[the study of doping limits (r²SCAN+rVV10, against HSE06's band edges)] tetragonal ordered Sn₀.₁Si₀.₉ (I4̄): p-type Fermi level limit above Ev = -1.28 eV, n-type pinning energy below the CBM = -1.12 eV
[r2SCAN meta-GGA] monoclinic BeZnP₄ (P2₁/c): atomic volume = 18 Å^3/atom
[r²SCAN+rVV10] monoclinic Cs₆Pb₅InBr₁₈ (P2₁): largest local moment = 0.18 Bohr magnetons, net magnetization = 0.00 T, energy of the lowest non-ferromagnetic order relative to the ferromagnetic state = -11 meV per magnetic atom
[HSE06 hybrid DFT] tetragonal NaSr₄GeSe₄ (P4̄): calculated band gap Eg = 1.2 eV
[r2SCAN meta-GGA] KAg3GaTa3O12 (P21/m): atomic volume = 12 Å^3/atom
[HSE06 with spin-orbit coupling where it matters, averaged at 300 K, over all directions] rhombohedral CaThN₂ (R3̄m): ⟨mh*⟩ (HSE06) = 0.99 m_e
[r2SCAN meta-GGA] Ba2LaN2 (R-3m): sliding energy barrier = 0.05 meV/Å^2, sliding barrier ΔE_slide (larger value if there are two inequivalent gaps) = 0.05 meV/Å^2
[r2SCAN meta-GGA] (011) orthorhombic MnFeB surface (Fmmm): surface energy per unit area = 2.3 J/m^2
[r2SCAN meta-GGA] triclinic Ca₁₂Gd₅AlTa₆O₃₆ (P1̄): density = 6.31 g/cm^3, decomposition energy ΔEd (compound minus competing phases) = 35 meV/atom, atomisation energy per atom = 6.69 eV/atom
[r2SCAN meta-GGA] tetragonal Ti₂Ag₂Al (I4/mmm): calculated band gap Eg = 0.0 eV
[HSE06 hybrid DFT] pyrochlore Eu₂Hf₂O₇ (remark: the magnetic order is undecided): net magnetization = 1.1 Bohr magnetons per atom
[DD-r²SCANH with spin-orbit coupling] trigonal K₄Li₃Tl₂Ga₃F₁₈ (P3̄m1): lowest direct band-to-band transition energy minus band gap in DD-r2SCANH = 0.09 eV
[r2SCAN meta-GGA] monoclinic Ba₃PtZrS₆ (Cc): formation energy from the elements = -1.9 eV/atom
[the study of adsorption in HSE06+D4 (starting from r²SCAN's structures)] (0001) trigonal RuIr₃Te₈ surface (P3̄m1): C adsorption energy (HSE06+D4) = 3.45 eV, E_ads of CH₃ (HSE06+D4) = 0.47 eV, HSE06-D4 adsorption energy of C relative to that of CH₃ = 2.98 eV
[r2SCAN meta-GGA] monoclinic Na₂MgSnSi₄O₁₂ (C2): net magnetization = 0.0 Bohr magnetons per atom
[r2SCAN meta-GGA] monoclinic Ca₃LaH₉ (Cm): bulk modulus K = 47 GPa